Calculated properties

Lu21In6HfN28 in R-3 by DFT-r2SCAN => total magnetic moment per atom 0.00 Bohr magnetons per atom
ordered In0.5Al0.5Sb0.25As0.75 in C2 by r²SCAN+rVV10 => enthalpy of formation -0.40 eV per atom
In2O3 in R-3 by the study of doping limits (r²SCAN, against HSE06's band edges) => p-type doping limit above the VBM 1.02 eV, depth of the n-type pinning level below the bottom of the conduction band -2.07 eV
(110) pyrochlore Gd2Hf2O7 surface by DFT-r2SCAN => surface energy per unit area 1.46 J/m^2
SrAl2C2 in I4/mmm, elements: metals by DFT-r2SCAN => minimum anti-site pair energy 4.75 eV
(101) BaSr2Al2N4 surface in Pnna by DFT-r2SCAN => surface energy per unit area 1.05 J/m^2
Ba2La12PdTe13 in R-3 by r²SCAN+rVV10 => bulk modulus B 53 GPa
Ta2W6CoAl in Cmmm by DFT-r2SCAN => D_calc 16.49 g/cm^3, E_compound − E_competing phases 96 meV atom⁻¹, E_coh 7.29 eV per atom, DOS at the Fermi level 0.42 per eV per atom
Tl2Sr(SeO4)2 in R-3m by r²SCAN+rVV10 => bulk modulus B 46 GPa
V5W3O20 in P1 by r²SCAN+U => bulk modulus B 121 GPa
Fe2W2MoO12 in C2/c by r²SCAN+U => largest atomic magnetic moment 4.05 μB, magnetization 0.00 T, energy of the lowest non-ferromagnetic order relative to the ferromagnetic state -5 meV per magnetic atom
ZnBeTe2 in R3m by DD-r²SCANH with spin-orbit coupling => energy by which the lowest direct gap exceeds the band gap with the DD-r2SCANH functional 0.40 eV